Formula, Symmetry, System, Functional, Remark, Result
the reaction SiH2F2* → SiHF2* + H* on Ru/Si-terminated CsCl-type RuSi(110), -, -, harmonic transition-state theory on RPBE//rev-vdW-DF2, it probably has a faster way to split, "200 °C forward rate constant, log10(k/s⁻¹) 9.7; 300 °C forward rate constant, log10(k/s⁻¹) 10.4; 400 °C forward rate constant, log10(k/s⁻¹) 10.9; log10 of the reverse rate coefficient in s⁻¹ per surface site at 300 °C, for unit coverages of the reacting species 10.1; log10 of the reaction probability per incident gas molecule at 300 °C 0.0"
zinc blende GeSi, F-43m, "point defect N_Ge, ordered structure, charge state -1, off-center N, free-carrier scattering neglected, defect concentration 1 × 10²⁰ cm⁻³", r2SCAN + T-matrix and Boltzmann transport, "this method missed its lab check on dopants that give free carriers; the real, disordered material conducts heat much less well; its structure depends on the supercell's size", "κL (300 K, defect mass perturbation only) 85.3 W/(m·K); κ_lat at 300 K with the defect modeled as a pure force-constant perturbation 30.7 W/(m·K)"
"H_i defect in amorphous In-Ga-Zn oxide, cation ratio In:Ga:Zn = 1:3:6", -, S2 (154-atom structural model), DFT-r2SCAN, a learned potential made the glass; not checked against measurements; the RPA puts such levels lower in energy, "thermodynamic transition level (+1/-1) below EC (most favorable site per charge state, only hydride configurations at q = -1) -0.86 eV; CTL (+1/-1) depth from the CBM, most stable site at each charge -0.64 eV"
silylation channel of the gas-phase WOCl4 + SiH4 reaction leading to WO(SiH3)Cl3 + HCl, -, -, ωB97X-D3(BJ), -, S(products) − S(reactants) at 298 K and 1 bar 17.1 J/(mol K); zero-point energy correction to the reaction enthalpy -1.0 kJ/mol
bare InP(110), -, "surface P atom (bonded to H and 3 In; 0.4 Å below the adsorbate-free surface's top heavy atom) beside reacted HBr (split into Br (on In) and H (on P)), coverage 0.68 per nm²", r2SCAN+rVV10, other products may be lower, P-H bond distance 1.42 Å; length of the shortest phosphorus–indium bond 2.56 Å; maximum bond distance r_max(P–In) 2.61 Å
the reactant complex of the gas-phase reaction Si(CH3)2(N(CH3)2)2 + SiF(OH)(OSiH3)2 → Si(CH3)2(N(CH3)2)(OSiF(OSiH3)2) + HN(CH3)2, -, singlet; second reactant: a molecular model of a silanol beside a fluoride; surface modeled: silica, ωB97X-D3(BJ), -, "entropy with respect to the infinitely separated reactants (298 K, 1 bar) -200.7 J/(mol K); overall charge on the first reactant's atoms by Hirshfeld (stockholder) partitioning 0.18 e"
bare (0001)-oriented ruthenium surface, -, "intact adsorbed SiHCl3, adsorption density 0.99 nm⁻²", r2SCAN on r2SCAN+rVV10 geometries, "at best metastable, as a reacted form is lower", work function of the adsorbate-covered surface 3.79 eV
a-Ta2O5 with a surface OH coverage of 4.7 per nm², -, "reaction [C6H5N]H* + HfCl4 → [C6H5N]HfCl3* + HCl at a full inhibitor layer of aniline (bound by aniline + OH* → C6H6N* + H2O; 3.9 per nm²), 1.27 nm² supercell, gas pressure 10 Pa", transition-state theory on rev-vdW-DF2//r2SCAN+rVV10, not checked against measurements; one patch of a glass that a learned potential made; the slab has a lower form; with estimated vibrations, "activation energy of the reaction from the adsorbed state, from the local Arrhenius slope at 250 °C 2.05 eV; log10 k_fwd (k_fwd in s⁻¹, adsorbed reactant) at 250 °C -6.6; log10 of the reverse rate constant in s⁻¹ at 250 °C 10.2; log10 of the reactive sticking probability at 250 °C -19.2"
the sublimation Zr2(NMe2)6I2(s) → Zr2(NMe2)6I2(g), -, "molecular crystal, space group P-1, 2 formula units per primitive cell", r2SCAN+rVV10//rev-vdW-DF2, the same calculation in rev-vdW-DF2 missed its lab check on differences between like compounds, "electronic energy change on sublimation (no vibrational terms) 167.9 kJ/mol; latent heat of sublimation at 298 K, estimated by subtracting 2RT from the static energy 163.0 kJ/mol"
Si2N2O, Cmc21, "point defect O_N, charge -2, spin 1/2, about C1 symmetry, nucleus: Si with 2 O at 1.66 to 1.78 Å and 2 N at 1.80 to 1.82 Å, with the most spin", r2SCAN on HSE06 geometries, this charge is never the stable one; the isotropic part lacks core polarization, isotropic hyperfine interaction with the ²⁹Si nucleus -546 MHz; axial spin-dipolar term b of the ²⁹Si A-tensor (A∥ = a_iso + 2b) -28.9 MHz
non-crystalline SiBCN with 8 atom % H (represented by Si28B24N54C8H10), -, "reaction Si-N + H2 → Si-H + H-N of one molecule with one Si-N bond, one reaction site chosen for its low-lying saddle point, scissile bond 1.86 Å, target Si with a first shell of 3 N and 1 C, leaving N shared by 3 Si at 107° and 119° to the scissile bond", PBE0-D3(BJ) on r2SCAN+rVV10 geometries, not checked against measurements; the glass is a bond-switching model; this glass's gap and easiest reactions may be those of defects, reactant complex energy with respect to the isolated molecule and the empty glass -0.05 eV
polar Pca2₁ phase of ZrO2 with 6.25 cat.% Y and 6.25 cat.% Ta, -, "(001) thin film, in-plane biaxial strain +2%, one Zr28Y2Ta2O64 quasirandom supercell, homogeneous ferroelectric switching along the polar/spacer layer-exchange path", DFT-r2SCAN, not checked against measurements, "energy barrier to polarisation reversal, ΔEb 5.5 meV per formula unit; ΔE between final and initial polarization states, E_final − E_initial, with dopants kept on their original sites -2.0 meV per formula unit; c-axis spontaneous polarization, half the polarization change on switching 41.1 μC/cm²"
Al_Si defect 2.6 Å beneath the Si-terminated MnP-type RhSi(011) surface, -, axis convention b < a < c, BEEF-vdW on rescaled rev-vdW-DF2 geometries, the same calculation in rev-vdW-DF2 missed its lab check on pure metals, "Al-for-Si substitution energy vs. solid aluminum and silicon 0.06 eV; E_seg (vs. equivalent site 4.2 Å deep, negative when this site is preferred) -0.13 eV"
gas-phase reaction WBr4 + NH3 → WBr3(NH2) + HBr, -, -, CCSD(T)//PBE0-D3(BJ), not checked against measurements, reaction enthalpy ΔHr at T = 298 K 47.5 kJ/mol
ZnInGaO4, R3m, "point defect Er_Zn, modeled as ordered, 1 x 10^20 defects per cm^3 of charge +1, ignoring phonon scattering by free carriers, mean over all directions", r2SCAN + T-matrix and Boltzmann transport, "this method missed its lab check on dopants that give free carriers; the real, disordered material conducts heat much less well", "κL (300 K, defect mass perturbation only) 20.0 W/(m·K)"
V_O in a-In-Ga-Zn-O (In:Ga:Zn = 3:1:1), -, "3-site average, local environment of the O site: 2 In, 1 Ga, 1 Zn", DFT-HSE06, "a learned potential made the glass; probably too shallow; leaves out levels buried in the valence band; some of its traps are shallow in r2SCAN, and may ionise in a larger cell", "Ed − EC (filled KS defect level), q = 0 -0.69 eV"